Computed values

[r²SCAN+rVV10] short-circuited RuO2(100)/Hf0.5Zr0.5O2(001)/RuO2(100) capacitor with a polar Pca2_1 film and O-terminated electrodes, 8 cation planes thick, ordered alloy, rutile RuO2 strained to fit the film, abrupt single-domain model, polarization counted from cubic fluorite, with 1 O removed for each outermost cation at its top interface, polarized away from the top interface, at the interface that the polarization points away from (remark: not checked against measurements; an electrode reconstructed; the film reconstructed here): interlayer spacing between the last cation layer of the film and the first electrode layer = 1.22 Å, rumpling of the electrode's first atomic plane = 0.28 Å, Bader charge per unit area of the electrode half nearer the interface = -7.29 e/nm²
[r²SCAN+rVV10 with HSE06 band edges] cadmium telluride (CdTe), K atom occupying a Cd lattice site, optimal growth conditions for doping, K at -2.03 eV and Cd at -0.95 eV on a chemical-potential scale where the pure elements are 0 (remark: not checked against measurements): defect formation energy of the -1 charge state for EF at the valence band edge = 2.19 eV, midgap formation energy = 1.40 eV
[r²SCAN+rVV10] Al_2 adsorbed on pristine rutile TiO2(110) (remark: depends on the slab's thickness; this method missed its lab check; reactions weren't searched for, so a lower one may exist): ΔE (surface-bond-breaking vs lowest-energy intact configuration) = 0.97 eV
[transition-state theory on RPBE with PBEsol's prefactor] a single Au adatom at a B step (with a triangular microfacet) of Pt(111) (remark: the same calculation in r2SCAN+rVV10 missed its lab check on barriers; the program warned about an electronic state): single-path rate of terrace migration by hopping at 25 °C = 8.6e+09 s⁻¹, single-path rate of terrace migration by hopping at 100 °C = 2.4e+10 s⁻¹
[r²SCAN+rVV10//rev-vdW-DF2] CH3C(C)NC on Al/Co-terminated CoAl(110) at an initial Al adatom coverage of 14.3 × 10¹⁴ cm⁻², 0.91 nm² surface supercell (remark: the same calculation in rev-vdW-DF2 missed its lab check on clean surfaces; the slab's lower magnetic state isn't used): formation energy w.r.t. CH4(g) + NH3(g) + H2(g) = 6.14 eV
[ωB97M-V/C-PCM//B3LYP-D4] Si–N bond rupture upon HF attack on the silicon nitride model compound SiF3-NHSiF3 in aqueous media, 3 extra explicit H2O, [etchant] = 1 M, associative pathway (remark: this method missed its lab check): ΔG of the reactant complex vs. separated reactants (25 °C) = 23.2 kJ/mol, G_rel of the 1st TS (Si–F formation with 2-fold H transfer, 25 °C, separated reactants as reference) = 29.8 kJ/mol, free energy of intermediate 1 (adduct) at 25 °C with respect to the separated reactants = -6.1 kJ/mol, Gibbs energy at 25 °C of the second transition state, where the silicon–oxygen bond forms, referenced to infinitely separated reactants = 25.6 kJ/mol, free energy of intermediate 2 (an adduct) with respect to the isolated reactants at 25 °C = 23.9 kJ/mol, Gibbs free energy of the third intermediate (adduct) relative to the separated reactants at 25 °C = -32.7 kJ/mol
[HISS] an O dangling bond (backed by three Hf) with added H near the interface of amorphous HfO2 on monolayer WS2, 1.9 Å into the amorphous HfO2 from interface 1 (remark: one site in one model; shallow levels aren't counted; a lower structure may be missing): charge state of lowest formation energy for EF from Ev to Ec of monolayer WS2 = 0.00 e
[r²SCAN ΔSCF] 2H-WSe2 [P63/mmc], Ta on W's site next to a vacancy of Se, 2H polytype, at the measured lattice, charge -1, atom: W with 5 Se at 2.50 to 2.54 Å and 1 Ta at 3.09 Å, 2.5 Å from the defect (remark: such values missed their lab check, which had only other elements): ΔEB(W 4f) relative to the perfect crystal = -0.52 eV, W 4f BE shift due to initial-state effects, relative to the perfect lattice = -0.48 eV, screening contribution to the W 4f binding-energy shift with respect to the pristine crystal = -0.04 eV
[TASK] hydrogen interstitial close to the amorphous Al2O3/amorphous SiO2 interface, on the a-Al2O3 side, 3.0 Å from interface 1, bonds: 1 O at charge +1, 2 Al at charge -1 (remark: one site in one model; includes a wider rearrangement of the stack; the H stays a proton, with its electrons on the stack's own atoms; its depth differs with its charge; the same calculation in HSE06 missed its lab check): effective correlation energy U_eff at charge state 0 = -2.08 eV
[DFT-HSE06] monoclinic HfO2 [P21/c], complex formed by a Sr atom occupying a Hf lattice site and a S atom occupying an O lattice site, charge -1, spin 1/2, on the O site with 3 Hf at a mean 2.08 Å, about C1 symmetry, nucleus: Hf with 6 O at 2.02 to 2.21 Å and 1 S at 2.49 Å, 2.49 Å from the atom with the most spin (remark: this charge is never the stable one; the isotropic part lacks core polarization): ¹⁷⁷Hf Fermi contact hyperfine interaction = -12.1 MHz, ¹⁷⁷Hf anisotropic hyperfine parameter b (A∥ = a + 2b) = -0.67 MHz
[RPBE//r²SCAN+rVV10] Ge(100)-(2×1), with one OH and one H on each dimer, and every OH on the same side of the row, etch step (*Ge)2(*GeH)Ge(OH) + HCl(g) → (*Ge)(*GeH)GeCl(OH) + *GeH (HCl breaking the Ge-Ge back bond), at the Ge that starts bonded to O at 1.80, Ge at 2.44, Ge at 2.45 and Ge at 2.52 Å, whose 2.45 Å bond breaks, 1.28 nm² cell (remark: r2SCAN+rVV10 missed its lab check on barriers; a higher saddle may lie on the way; a lower path may exist; a proton is already shared or passed in the adsorbed state; the saddle covers only a later part of the step): intrinsic activation barrier (referenced to the adsorbed reactants) = 2.11 eV
[r²SCAN+rVV10] polar orthorhombic (Pca21) HfO2 with Tb on 6.25% of the cation sites and compensating vacancies on 1.56% of the O sites, zero stress, one Hf30Tb2O63 special quasirandom structure (SQS) (remark: not checked against measurements; 4f levels left out): theoretical E_gap (counting any defect levels) = 3.8 eV
[DFT-r2SCAN] amorphous In-Ga-O with In:Ga = 3:1, O atom (bonded to 2 In and 1 Ga; 3.89 Å from the defect) at interstitial H (charge +1; as a hydroxyl; nearest metals Ga at 2.2 Å, In at 2.6 Å, In at 2.6 Å, In at 2.7 Å and In at 2.7 Å) (remark: such values missed their lab check; a learned potential made the glass): ¹⁷O QCC (C_Q) = 3.98 MHz, EFG asymmetry parameter η = 0.59
[DFT-r2SCAN] hydrogen interstitial close to the amorphous HfO2/amorphous Al2O3 interface, on the a-HfO2 side, 5.8 Å from interface 1, bonds: 1 O at charge +1, 3 Hf at charge -1 (remark: one site in one model; the H stays a proton, with its electrons on the stack's own atoms; its depth differs with its charge; the same calculation in HSE06 missed its lab check): effective correlation energy U_eff at charge state 0 = -1.42 eV
[harmonic transition-state theory on r²SCAN+rVV10//rev-vdW-DF2] dissociation of adsorbed CH3CH2OH into adsorbed CH3CH2O and H on CO-precovered Ru(0001) (9.8 CO per nm²), 1.02 nm² surface supercell (remark: the same calculation in rev-vdW-DF2 missed its lab check on clean surfaces' barriers; the barrier may be too high, as the path starts above the reactants' lowest state): log10 of the rate constant of the forward reaction in s⁻¹ at 200 °C = 3.1, log10 of the rate constant of the forward reaction in s⁻¹ at 300 °C = 4.9, log10 of the rate constant of the forward reaction in s⁻¹ at 400 °C = 6.1, log10 of the reverse rate constant in s⁻¹ at 300 °C, per site at unit coverages = 0.3
[HSE06//r²SCAN+rVV10] clean InP(110) surface after uptake of 10.9 I atoms/nm², surface unit cell of 1.47 nm² (remark: a rebuilt layer, which a real surface needn't reach; r2SCAN+rVV10 missed its lab check on level shifts): highest occupied state of the slab's upper half relative to the vacuum level = -6.07 eV, CBM of the slab's upper half vs. vacuum = -4.98 eV
[HSE06 on r²SCAN+rVV10 geometries] wz-GaN:Mg,Sn with 8.33% Mg and 8.33% Sn as percentages of all cation sites, σ = 0, Ga40Mg4Sn4N48 SQS (one configuration), homogeneous P reversal, wurtzite → h-BN-like → inverted wurtzite (remark: not checked against measurements): polarisation switching barrier = 404.4 meV per formula unit
[optB88-vdW//rev-vdW-DF2] reaction H2* → 2 H* on Co/Si-terminated CoSi(100) precovered with 13.7 Si per nm², 1.17 nm² surface supercell (remark: the same calculation in rev-vdW-DF2 missed its lab check on clean surfaces' barriers; it binds differently on the clean surface): ETS(covered) − ETS(clean), both relative to the gas phase = 0.75 eV
[DD-PBE0 on HSE06 geometries] baddeleyite (ZrO2), complex formed by a Ta atom occupying a Zr lattice site and a Si atom occupying a Zr lattice site, q = 0, S = 1/2, approximately C1 symmetry (remark: this charge is never the stable one): total net spin on oxygen atoms = 0.34 electrons, total net spin on silicon atoms = 0.60 electrons, total net spin on tantalum atoms = 0.01 electrons, total net spin on zirconium atoms = 0.05 electrons
[RPBE on r²SCAN geometries] tungsten silicide (WSi2) [I4/mmm], Y solute, rich limits from the elemental reference phases or the onset of spontaneous vacancy formation, neglecting secondary compound phases (remark: the same calculation in r2SCAN missed its lab check; may not be converged with the cell's size; this route is in doubt): equilibrium activation energy Q for diffusion via W vacancies in the W-rich limit, measured from its lowest-energy site = 8.32 eV, equilibrium activation energy for diffusion by the W vacancy mechanism, relative to its most stable site (Si-rich limit) = 7.41 eV
[RPBE//rev-vdW-DF2] the reaction Ru(chd)(CO)3* → Ru(chd)(CO)2* + CO* on Al-terminated RuAl(100) precovered with 22.3 Ru per nm², 1.61 nm² cell, chd: 1,3-cyclohexadiene (remark: the barrier may be too high, as the path starts above the reactants' lowest state; the search may have missed a lower arrangement of the layer; it binds differently on the clean surface): ETS(covered) − ETS(clean), both relative to the gas phase = -3.13 eV
[PBEsol on HSE06 geometries] rutile SnO2, complex formed by a F atom occupying an O lattice site and an Al atom occupying a Sn lattice site, charge +1, spin 1/2, about Cs symmetry, nucleus: O with 1 Al at 2.04 Å and 2 Sn at 2.24 Å, with the most spin: Fermi contact hyperfine coupling a_iso of ¹⁷O = -19.6 MHz, axial component of the ¹⁷O hyperfine tensor, (A∥ − A_iso)/2 = -68.8 MHz, ¹⁷O quadrupole coupling constant = -3.57 MHz, spin density integrated over the atom's Voronoi cell = 0.478 electrons
[PBEsol ΔSCF on r²SCAN geometries] orthorhombic Hf0.5Zr0.5O2 film between (001)-oriented tungsten electrodes, W atom (bonded to 1 F at 2.20 Å and 7 W at 2.60 to 3.28 Å; bonded to the added F; in the electrode's outer plane that the polarization points towards) at F on O's site (2.1 Å into the orthorhombic Hf0.5Zr0.5O2 from the electrode's outer plane that the polarization points towards) in a stack (remark: atoms' shifts narrowly missed their lab check; one small model of the interface): W 4f binding energy shift with respect to the same atom without the defect = -0.10 eV, initial-state component of the W 4f CLS vs. the same atom in the defect-free cell = -0.09 eV, final-state component of the W 4f CLS vs. the same atom in the defect-free cell = -0.01 eV
[optB86b-vdW on r²SCAN geometries] TiC [Fm-3m], dissolved Sb, rich limits set by the pure elements or spontaneous vacancies, ignoring other compounds (remark: the same calculation in r2SCAN missed its lab check; this route is in doubt): equilibrium activation energy Q for diffusion via Ti vacancies in the Ti-rich limit, measured from its lowest-energy site = 9.10 eV, equilibrium activation energy for diffusion by the Ti vacancy mechanism, relative to its most stable site (C-rich limit) = 7.76 eV
[ωB97M-V//r²SCAN+rVV10] beta-ZrF4 (-111), reaction ZrH2* + F* + SiH4(g) → ZrH3* + SiH3F(g) at a top Zr atom (originally bonded to 6 F), surface unit cell of 1.80 nm² (remark: not checked against measurements): reaction energy of the ligand's uptake = 0.80 eV
[B3LYP-D4/C-PCM] the first transition state in the aqueous cleavage of the Si-Ge bond of SiF3-Ge(GeH3)3 (a cluster model of SiGe) by HF, 3 further explicit waters, etchant at 1 mol/L, associative path; at this point: Si-F forms and H transfer: length of the Si–Ge bond to the leaving group = 2.373 Å, abs(ν_imag) = 159 cm⁻¹, incipient Si–F bond length = 2.388 Å, angle between the forming bond and the leaving-group bond = 82 deg
[RPBE//rev-vdW-DF2] AlH(CH3)2 on the Al/Rh-terminated RhAl(110) surface at an initial Rh adatom coverage of 15.8 nm⁻², 1.01 nm² surface supercell (remark: the same calculation in rev-vdW-DF2 missed its lab check on clean surfaces; a bond is so stretched that an adsorbate may be little more than its pieces; a pose with a barely broken bond is lower; an adsorbed state may be short-lived; it may split as it lands): ΔE_ads (negative for stable adsorption) = -2.22 eV, ΔE_ads relative to the clean surface (positive = weaker adsorption) = -0.53 eV
[PBEsol on r²SCAN+rVV10 geometries] short-circuited NbN(111)/HfO2(001)/NbN(111) capacitor with a polar Pca2_1 film and N-terminated electrodes, d = 8 cation planes, B1-phase NbN strained to be commensurate with the film, one domain, abrupt junctions, P referred to the cubic fluorite parent phase (remark: the same calculation in r2SCAN+rVV10 missed its lab check; an electrode reconstructed; includes any change in the interface's bonding): ΔΦB for electrons (P away from electrode − P toward electrode) = -1.34 eV
[PBEsol ΔSCF on r²SCAN+rVV10 geometries] amorphous Al2O3 bearing 7.2 fluorine atoms per square nanometer, surface Al atom (bonded to 2 F and 2 O, and to N of the adsorbate; 0.8 Å below the adsorbate-free surface's top heavy atom) beside intact adsorbed SiMe2(NMe2)2, adsorbate coverage of 0.90 per nm² (remark: its lab check passed, but had no case like this; one small patch, and a learned potential made the glass; the surface is metastable, as it has a lower form; its calibration, in a metal, may not carry over): Al 2p3/2 core ionization energy (relative to the vacuum level of the surface with no adsorbate, calibrated using one experimental peak) = 80.93 eV
[PBEsol on r²SCAN geometries] Be substituted at the Nb position in non-crystalline Ni60Nb40, mean across local environments, one per site (remark: not checked against measurements; a learned potential made the glass; only 2 sites gave a value): formation energy of the substitutional atom, bulk Be and Nb references = 0.73 eV
[r²SCAN+rVV10] layered hexagonal (held flat) AlN with Ca on 8.33% of the cation sites and Hf on 8.33% of the cation sites, clamped to the wurtzite phase's (0001) plane at +1% biaxial strain, one quasi-random Al40Ca4Hf4N48 cell: volume per cation = 20.33 Å3, unit-cell c/a ratio = 1.387, mean of the two in-plane normal stresses (positive in tension) = -21.5 GPa
[RPBE on rescaled r²SCAN geometries] Mo [Im-3m], cleavage through a sheet of Si on Mo sites in the (100) plane, 2.52 Si per nm² or 1 per 4 primitive cells of the plane, neutral cell, cut between atomic planes 1.58 Å apart (remark: not checked against measurements; may be of another magnetic state): Griffith work of fracture after relaxation (both fracture surfaces together) = 5.47 J m⁻²